Compound  Symmetry  System  Method  Remark  Result  expt.
In2O3  Pbcn  -  hybrid DFT (HSE06)  -  theoretical band gap 2.53 eV  In2O3 (cubic, Ia-3): band gap 2.8 eV
Cd4Zn2SeS3Te2  No. 5  -  DFT-PBEsol  -  volume per atom 26.1 Å³/atom  -
RbKPb2S3  No. 8  -  BEEF-vdW  -  directionally averaged hole effective mass (harmonic mean) 0.646 m₀  -
Na2LiLu3S6  No. 12  -  DSH  -  theoretical band gap 3.92 eV  -
B3AlP2As2  No. 160  -  DFT (r2SCAN)  -  crystal density 3.837 g/cm^3; mean nearest-neighbour distance 2.074 angstrom; unit-cell edge length a 3.424 angstrom; c-axis lattice parameter 34.68 angstrom; avg. NN distance at the B site (4 neighbors) 2.067 angstrom  -
NbSnS2Se2  No. 187  -  DFT (LDA)  -  density of states within about 0.2 eV of the Fermi energy 0.596 states/eV per atom  -
VMo  No. 74  with the lattice vectors of NbMo  r²SCAN+SOC  -  density of states within about 0.2 eV of the Fermi energy 0.919 states/eV per atom; Fermi velocity averaged over the Fermi surface 3.858 10⁵ m/s  -
ordered Ge0.375Si0.625  No. 160  under uniaxial strain of +1.6% in the [0001] direction, other dimensions fixed  PET-OMAD-S (machine-learned potential)  without LO-TO splitting  highest optical phonon frequency at Γ 476 cm^-1  -
ZnHfN2  I-42d  +2.4% biaxial strain in the (001) plane, other dimensions held  hybrid DFT (HSE06)  -  theoretical lowest direct bandgap 3.901 eV  -
BaTlO6I  No. 149  -  DFT-PBEsol  -  m_e* 0.47 m₀  -
B4P3Sb  No. 38  uniaxially strained by +1.5% along [100]  DFT (r2SCAN)  -  unit-cell edge length a 3.381 angstrom; unit-cell parameter b 6.680 angstrom; c-axis lattice parameter 9.441 angstrom; crystal density 4.018 g/cm^3; mean nearest-neighbour distance 1.995 angstrom; shortest B–neighbor distance in the first coordination shell 1.928 angstrom  -
NbMoB2  No. 38  -  optB88-vdW  -  volume per atom 11.0 Å³/atom  -